[DFT (r2SCAN)] BaMgGa4 (P6/mmm): bulk resistivity times mean free path along the axis where the product is largest = 27.1 ×10⁻¹⁶ Ω m²
[DFT (r2SCAN)] Pd2Se3 (R-3c, #167): D(EF) = 0.46 per eV per atom
[DFT (r2SCAN)] Sr2Al2GeO7 (P21, #4): electric field gradient Vzz at Ge = -6.86 ×10²¹ V/m², Ge-site field-gradient asymmetry parameter = 0.13, magnitude of the Ge quadrupole coupling constant = 32.5 MHz, maximum germanium nuclear quadrupole resonance (NQR) frequency = 5.41 MHz
[DFT (r2SCAN)] LiAuF5 (P-1, #2): effective mass of holes at 4° to the b-axis = 3.9 m_e
[r²SCAN+U] RbCr2SnO8 (C2/m, #12): formation energy from the elements = -1.83 eV per atom
[r²SCAN+U] Cs4Mn3F10 (I4/mmm): density of states effective mass for electrons = 0.46 m_e, Nc at 300 K = 7.7e+18 cm^-3, energy separation to the next conduction band of the same spin = 0.50 eV, hole mass = 37 m_e, valence-band density-of-states effective mass = 15 m_e, effective DOS Nv (T = 300 K) = 1.5e+21 cm^-3
[DFT (r2SCAN)] Ca3LaSi8 (P-4m2, #115): interband contribution to ε2 at 3 eV = 12, interband contribution to ε2 at 5 eV = 8.5
[r²SCAN+U] KCu2H3S2O10 (C2/m, #12): formation energy from the elements = -1.44 eV per atom
[DFT (r2SCAN)] Sc6IrSn2 (P-62m, #189): electric field gradient Vzz at Sn = 11.9 ×10²¹ V/m², Sn-site field-gradient asymmetry parameter = 0.00
[r²SCAN+U] CuMg14VO16 (Pmmm): formation energy from the elements = -2.84 eV per atom
[DFT (r2SCAN)] Y2Cu3Ga (Imm2, #44): lightness in the CIE L*a*b* color space = 84, a* value = -4, b* (CIELAB color) = 20, colour coordinate C* (CIELAB) = 21
[r²SCAN+rVV10] K2MgSnPo4 (I-42m, #121): formation energy from the elements = -0.73 eV per atom
[DFT (r2SCAN)] TaGa2Al (I4/mmm, #139): DOS at the Fermi level (SOC included) = 0.14 per eV per atom
[r²SCAN+U] Zn2WO4 (C2/c, #15): rigidity modulus = 45.2 GPa, E-modulus = 117 GPa, negative ratio of transverse to axial strain = 0.29, mass per unit volume = 6.71 g/cm^3, K = 82.3 GPa, A^U = 0.78
[DFT (r2SCAN)] Fe4Rh5Pt (P4/mmm, #123): modulus of the Fe atomic spin moment with SO coupling = 3.40 μ_B, modulus of the Rh atomic spin moment with SO coupling = 1.07 μ_B, modulus of the Pt atomic spin moment with SO coupling = 0.35 μ_B, spin contribution to the total magnetic moment with SOC = 18.88 μB per formula unit
[r²SCAN+U] Li4Ti3V5O16 (P1, #1): formation energy from the elements = -2.74 eV per atom